tetragonal SnCuAg2Se4 (No. 82), substitutional Fe impurity at the Cu site (Fe_Cu), 1 in every 4 substituted / PBEsol+DMFT / largest local d moment surviving at long times in the paramagnet: 3.237 μ_B / maximum short-time (τ = 0) d-shell moment: 3.322 μ_B
tetragonal CuMg4O5 (No. 139), substitutional Bi impurity at the Cu site (Bi_Cu), 1 in every 5 substituted / PBEsol+DMFT / largest local d moment surviving at long times in the paramagnet: 0.557 μ_B / maximum short-time (τ = 0) d-shell moment: 0.799 μ_B
MoRu4Co3 (Cmm2) / PBEsol+DMFT / largest local d moment surviving at long times in the paramagnet: 0.386 μ_B / maximum short-time (τ = 0) d-shell moment: 1.778 μ_B
orthorhombic Ir3MnLa2Si4 (No. 21), substitutional Al impurity at the Si site (Al_Si) (site 3 of 3), 1 in every 12 substituted / PBEsol+DMFT / largest local d moment surviving at long times in the paramagnet: 2.726 μ_B / maximum short-time (τ = 0) d-shell moment: 3.081 μ_B
rhombohedral Al2Mn2V3(10-11) surface (No. 166), 3.5 Å thick film / PBEsol+DMFT / largest local d moment surviving at long times in the paramagnet: 3.558 μ_B / maximum short-time (τ = 0) d-shell moment: 3.706 μ_B
tetragonal Ni2Pd9Te (No. 123), neutral Pd-site vacancy (V_Pd) (site 4 of 4), supercell of 24 atoms / PBEsol+DMFT / largest local d moment surviving at long times in the paramagnet: 0.807 μ_B / maximum short-time (τ = 0) d-shell moment: 1.056 μ_B
orthorhombic Ni2CoTe2 (No. 72) / PBEsol+DMFT / largest local d moment surviving at long times in the paramagnet: 0.148 μ_B / maximum short-time (τ = 0) d-shell moment: 1.395 μ_B / QP mass enhancement: 1.499
cubic IrFe3 (No. 225), neutral Fe-site vacancy (V_Fe) (next to 8 Fe), supercell of 32 atoms / PBEsol+DMFT / largest local d moment surviving at long times in the paramagnet: 2.504 μ_B / maximum short-time (τ = 0) d-shell moment: 2.766 μ_B
χ-Co3W, substitutional Ir impurity at the W site (Ir_W), 1 in every 6 substituted / PBEsol+DMFT / largest local d moment surviving at long times in the paramagnet: 0.274 μ_B / maximum short-time (τ = 0) d-shell moment: 1.474 μ_B
orthorhombic GeCu2O4 (No. 70) / PBEsol+DMFT (remark: not the ground state) / largest local d moment surviving at long times in the paramagnet: 0.867 μ_B / maximum short-time (τ = 0) d-shell moment: 0.944 μ_B
CrFe4Ir (F-43m), Co substituting for Ir, 1 in 4 / PBEsol+DMFT / largest local d moment surviving at long times in the paramagnet: 3.532 μ_B / maximum short-time (τ = 0) d-shell moment: 3.804 μ_B
orthorhombic NbHf2TiO8 (No. 25), neutral O-site vacancy (V_O) (site 6 of 8), supercell of 24 atoms / PBEsol+DMFT / largest local d moment surviving at long times in the paramagnet: 0.127 μ_B / maximum short-time (τ = 0) d-shell moment: 1.428 μ_B
hexagonal In4Co2Sc3 (No. 174) / PBEsol+DMFT / largest local d moment surviving at long times in the paramagnet: 0.488 μ_B / maximum short-time (τ = 0) d-shell moment: 1.444 μ_B
rhombohedral BFO, substitutional Lu impurity at the Bi site (Lu_Bi), 1 in every 8 substituted / PBEsol+DMFT / largest local d moment surviving at long times in the paramagnet: 4.687 μ_B / maximum short-time (τ = 0) d-shell moment: 4.716 μ_B
cubic CoHf3 (No. 223) / PBEsol+DMFT / largest local d moment surviving at long times in the paramagnet: 0.228 μ_B / maximum short-time (τ = 0) d-shell moment: 1.525 μ_B / QP mass enhancement: 1.152
tetragonal HgPdCs2Br6 (No. 139) / PBEsol+DMFT / largest local d moment surviving at long times in the paramagnet: 0.007 μ_B / maximum short-time (τ = 0) d-shell moment: 0.832 μ_B